DFT results

| crystal | theory | remark | result |
|---|---|---|---|
| N on O's site in amorphous In-Ga oxide (In:Ga = 1:5) | HSE06 | a learned potential made the glass; not checked against measurements, and a related check on crystals missed | O vacancy filling energy standard deviation across sites (½N2 as the source, initial charge 0, final charge -1, Fermi energy at the CBM) 0.58 eV |
| chlorine-on-oxygen substitutional defect in amorphous indium-gallium-zinc oxide (In:Ga:Zn molar ratio of 2:3:1) | HSE06 | a learned potential made the glass; not checked against measurements; the sites that gave a value needn't be typical | O vacancy filling energy standard deviation across sites (½Cl2 as the source, initial charge +2, final charge +1, Fermi energy at the CBM) 0.50 eV |